[RPBE//r²SCAN+rVV10] otherwise H-terminated Si(110), reaction Ge2H6(g) → GeH3* + GeH3* (dissociative adsorption) at two bonded surface atoms (bare Si and bare Si), slab model with a 1.25 nm² lateral cell (remark: not checked against measurements): adsorption energy before reaction (negative if bound) = 0.13 eV, reaction energy (from the separated reactants to the product, at the best site found) = -1.48 eV
[rev-vdW-DF2//r²SCAN+rVV10] OH-terminated α-cristobalite SiO2(101), 4.9 single SiOH/nm², reaction Si-O-H* + HfCl4 → Si-O-HfCl3* + HCl (next cycle's ligand exchange; following O-H* + SiCl4 → O-SiCl3* + HCl and then O-SiCl3* + H2O → O-SiCl2(OH)* + HCl and then O-SiCl2(OH)* + H2O → O-SiCl(OH)2* + HCl and then O-SiCl(OH)2* + H2O → O-Si(OH)3* + HCl; the grafted Si is bonded to one O of the surface), slab model with a 1.63 nm² lateral cell (remark: not checked against measurements): adsorption energy before reaction (negative if bound) = -1.22 eV, reaction energy (from the separated reactants to the separated products) = -0.44 eV, reaction energy (from the separated reactants to the adsorbed products, before desorption) = -0.71 eV, desorption energy of the gaseous product = 0.26 eV
[rev-vdW-DF2//r²SCAN+rVV10] strained Si0.5Ge0.5(001)-(2×1):H, lattice-matched in plane to Si (−2.0%), with the reaction site excluded from the H coverage, reaction Ge2H6(g) → GeH3* + GeH3* (dissociative adsorption; GeH3 goes to the Si atom and GeH3 to the Ge atom) at the two atoms of one dimer (bare Si and bare Ge), slab model with a 2.36 nm² lateral cell (remark: not checked against measurements; one random arrangement of the alloy): adsorption energy before reaction (negative if bound) = -0.58 eV, reaction energy (from the separated reactants to the product, at the best site found) = -2.03 eV
[rev-vdW-DF2//r²SCAN+rVV10] amorphous Si3N4 with 4.3 F and 4.3 NH per nm², etch step (*N)3SiF + COF2(g) → (*N)2SiF2 + *N(COF) (COF2 breaking the Si-N back bond), at the Si that starts bonded to F at 1.58, N at 1.73, N at 1.77 and N at 1.80 Å, whose 1.77 Å bond breaks, 1.16 nm² cell (remark: not checked against measurements; one patch of a glass that a learned potential made; one site of one small amorphous model; the surface is metastable, as it has a lower form): adsorption energy before reaction (negative if bound) = -0.48 eV, reaction energy (from the separated reactants to the product, at the best site found) = -1.22 eV